DFT results

- SnBr4 (P21/c, no. 14), sheared by +0.75% between the [010] and [001] axes: DFT (LDA) (remark: doubtful) directional harmonic mean hole mass ⟨1/m_h*⟩⁻¹ 2.175 m₀
- W3MoO12 (Pmm2, no. 25), -0.8% equibiaxial strain in (001): DFT-PBE (remark: doubtful) directional harmonic mean hole mass ⟨1/m_h*⟩⁻¹ 1.657 m₀
- Pb2ZrTiO6 (Amm2, no. 38): DFT-PBEsol directional harmonic mean hole mass ⟨1/m_h*⟩⁻¹ 0.519 m₀
- K2NiF4-type Ca2SiO4, +1% equibiaxial strain in (110): DFT (r2SCAN) (remark: doubtful) directional harmonic mean hole mass ⟨1/m_h*⟩⁻¹ 1.086 m₀